First-principles data

Compound  Symmetry  Case  Functional  Remark  Result  experiment
Ga$_3$InN$_3$Sb  Pmm2, No. 25  +0.8% uniaxial strain parallel to [100]  PBE  -  calculated band gap 0.00 eV  -
B$_2$NP  P3m1, No. 156  -  rev-vdW-DF2  -  density of states within about 0.2 eV of the Fermi level 0.348 states/eV per atom  -
Cd$_3$Hg$_2$S$_4$Se  R3m, No. 160  -  Stillinger-Weber (force field)  without LO-TO splitting  highest zone-center phonon frequency 375 cm⁻¹  -
In2Ga2P3As  R3m  +1.5% uniaxial strain along [0001]  rSCAN  -  calculated band gap 0.50 eV  -
ordered Ga$_{0.5}$Al$_{0.5}$P  P3m1, No. 156  cell parameters taken from GaAlAs$_2$  PBEsol  without LO-TO splitting  highest zone-center phonon frequency 377 cm⁻¹  -
AlYO$_3$  R32, No. 155  -1.2% uniaxial strain parallel to [1-100]  r2SCAN  without LO-TO splitting  highest zone-center phonon frequency 720 cm⁻¹  -
Pd$_3$Pt$_3$Fe$_2$  P-4m2, No. 115  -  PBE  -  volume 14.8 Å³ per atom  -
AgAuNi$_2$  C2/m, No. 12  AFM, alternating (100) planes  PBEsol  -  volume 13.8 Å³ per atom  -
ordered GaAs$_{0.75}$P$_{0.25}$  P-43m, No. 215  -  PBE  -  volume 23.0 Å³ per atom  -
ZrSnPb$_2$O$_6$  Fm-3m, No. 225  -  r2SCAN  -  density 8.579 g/cm³; mean distance to the nearest neighbour 2.218 Å; lattice constant a 8.231 Å; mean distance from the Sn site to its 6 nearest neighbours 2.041 Å  -
Sb$_3$AgSn  Cm, No. 8  cell parameters taken from In$_3$AgSn  SCAN  -  density of states within about 0.2 eV of the Fermi level 0.499 states/eV per atom  -
Zn$_2$MgO$_3$  P3m1, No. 156  -  PBEsol  doubtful: it includes the strain energy of another functional's geometry  formation energy -1.89 eV per atom  -
α-MgCl$_2$  -  -  r2SCAN  doubtful  hole mass (harmonic mean over directions) 1.268 m_e  -
cubic perovskite NiKF$_3$  -  under biaxial strain of +1.5% in the (001) plane  PBE  -  highest zone-centre vibration of the computed cell 447.1 cm⁻¹; largest spin moment on one atom 1.559 μB; energy relative to the unstrained cell 2.724 meV/atom; mean in-plane stress, positive in tension 2.124 GPa  unstrained NiKF3 (cubic, Pm-3m): ordered moment 2.2 μB (for Ni, 4.2 K)
HfTeF$_2$  P4/mmm, No. 123  -  PET-MAD-S 1.6 (machine-learned potential)  -  shear modulus (Hill average) 38.82 GPa; Young's modulus (Hill average) 100.5 GPa; elastic constant C11 219.6 GPa; elastic constant C12 11.87 GPa; elastic constant C13 -3.39 GPa; elastic constant C33 286.9 GPa  -
ordered Hf$_{0.5}$Zr$_{0.5}$O$_2$  Pc, No. 7  -  mBJ  -  calculated smallest direct gap 5.217 eV  -
Ta$_8$C$_3$N$_5$  Pmm2, No. 25  ordered Pmm2 structure with 42% unlike-atom pairs  PBE  -  density 14.65 g/cm³; mean distance to the nearest neighbour 2.194 Å; lattice constant a 3.129 Å; lattice constant b 4.413 Å; lattice constant c 12.76 Å  -
GaAl$_2$P$_2$As  Cm, No. 8  -  PBE  -  density 3.317 g/cm³; mean distance to the nearest neighbour 2.400 Å; lattice constant a 14.64 Å; lattice constant b 3.938 Å; lattice constant c 9.406 Å; β of the conventional cell 105.8 °  -
ordered Ga$_{1.5}$In$_{0.5}$O$_3$  Cm, No. 8  at 7.5 GPa  WC  -  calculated band gap 1.90 eV  Ga1.5In0.5O3 (alloy): band gap 4.55 eV (film)
Al6Te7  P21/m  -  PBEsol  -  density 5.273 g/cm³; mean distance to the nearest neighbour 2.736 Å; lattice constant a 9.359 Å; lattice constant b 4.114 Å; lattice constant c 17.52 Å; β of the conventional cell 99.95 °  -
rhombohedral LaGaO3  R-3c  started as R3c  PBE  -  energy relative to the Pm-3m structure -60.06 meV/atom  -
WMo  Imma  -  PBEsol  -  lattice constant a 3.145 Å; lattice constant b 4.447 Å; lattice constant c 8.885 Å; density 14.96 g/cm³; mean distance to the nearest neighbour 2.720 Å; shortest distance from W to its first shell of neighbours 2.720 Å  -
SnSiO4  C2221  +2.4% uniaxial strain along [100]  PBE  -  energy relative to the unstrained cell 0.453 meV/atom; uniaxial stress, positive in tension 0.536 GPa  -
ordered In$_{0.75}$Al$_{0.25}$P  Pmmm, No. 47  -  LDA  -  volume 19.5 Å³ per atom  -